Calculated properties

[transition-state theory on rev-vdW-DF2//r²SCAN+rVV10] OH-terminated amorphous SiO2 (4.1 OH nm⁻²), reaction O-[C3H9Si]* + AlCl3 → O-AlCl2* + [C3H9Si]Cl at a full inhibitor layer of (dimethylamino)trimethylsilane (bound by SiMe3(NMe2) + H* → SiC3H9* + C2H7N; 2.8 per nm²), 1.45 nm² cell, gas at 10 Pa (remark: not checked against measurements; one patch of a glass that a learned potential made; the slab has a lower form; with estimated vibrations): log10 of the net rate per site in s⁻¹, ignoring competing reactions (150 °C) = -6.8, log10 of the net rate per site in s⁻¹, ignoring competing reactions (250 °C) = -5.6, log10 of the net rate per site in s⁻¹, ignoring competing reactions (350 °C) = -4.9